Simulation summary

Task: estimate the SG4 result for a free-standing 2D crystal of Pt3 S5 Te1 (remark: doubtful).
Answer: ionization energy 5.22 eV

Task: estimate the vdW-DF-cx result for the (001) surface of CaIrGaAl in C2/m (14.2 Å film) (remark: doubtful: it includes the strain energy of another functional's geometry).
Answer: surface energy 1.32 J/m2

Q: What does DFT-PBEsol give for ordered Ga0.5Al0.5Cl2 in P21/c?
A: The shortest distance between two atoms is 2.154 Å.

Q: What does SevenNet-0 (machine-learned potential) give for Mg2SeTe in P3m1?
A: The volume is 30.5 Å³/atom.

Q: What does DFT-PBEsol give for Ag3 Co1 Cu2(1 0 0) surface in C2/m (slab thickness = 12.3 Å)?
A: The work function is 4.50 eV.

Q: What does DFT (LDA) give for the (100) surface of VTe4 in P4/mcc (6.4 Å film) (remark: doubtful: it includes the strain energy of another functional's geometry)?
A: The surface energy is 0.20 J/m2.

Task: estimate the DFT-r2SCAN result for Cu1 Sn4 in P4/nbm.
Answer: lattice constant a 6.324 Å, lattice constant c 6.042 Å, density 7.399 g/cm³, mean distance to the nearest neighbour 2.786 Å and shortest distance between two atoms 2.786 Å

Q: What does DFT-PBEsol give for aluminum-site zinc in Al1 Co4 Ti3 in P4/mmm (1 of 4 replaced)?
A: The density of states within about 0.4 eV of the Fermi level is 0.870 states/eV per atom, the spin polarisation near the Fermi level is 18.13 %, the net spin moment of the cell is 8.741 μB and the largest spin moment on one atom is 0.653 μB.

Q: What does DFT-r2SCAN give for the (11-20) surface of PtAuAg2 in R-3m (4.2 Å film)?
A: The mean distance to the nearest neighbour is 2.766 Å, the distance between the film's outermost nuclei is 2.849 Å and the shortest distance between two atoms is 2.493 Å.

Q: What does SevenNet-0 (machine-learned potential) give for La1 Nb1 O8 Ta1 Y1 in C2?
A: The shear modulus (Hill average) is 48.91 GPa, the Young's modulus (Hill average) is 129.7 GPa, the highest zone-centre vibration of the computed cell is 773.8 cm⁻¹, the energy of mixing from La2TaNbO8 and Y2TaNbO8 in the C2 structure is 10.91 meV/atom, the Poisson's ratio (Hill average) is 0.326 and the longitudinal speed of sound in a polycrystal is 5.405 km/s.

Q: What does DFT-HSE06 give for Al9 Ni1 Pt5 in R3?
A: The volume is 15.6 Å³/atom.

Q: What does DFT-PBEsol give for cubic BAs(1 1 0) surface in F-43m (slab thickness = 22.0 Å)?
A: The electron affinity is 4.88 eV.

Q: What does r2SCAN+SOC give for Ge1 Si5 V1 W2(1 1 0) surface in I4mm (slab thickness = 4.5 Å)?
A: The density of states within about 0.2 eV of the Fermi level is 0.546 states/eV per atom.

Q: What does DFT-PBEsol give for Cu2 La3 Zn1(1 1 0) surface in P4/mmm (slab thickness = 7.7 Å)?
A: The surface energy is 0.92 J/m2.

Q: What does DFT-r2SCAN give for neutral interstitial nickel in Co4 Ni1 Si9 W1 in R3m (45 atoms per supercell)?
A: The density of states within about 0.4 eV of the Fermi level is 0.304 states/eV per atom.

Task: estimate the DFT-r2SCAN result for Ge1 Hf4 N2 P1 in P-6m2.
Answer: volume 14.9 Å³/atom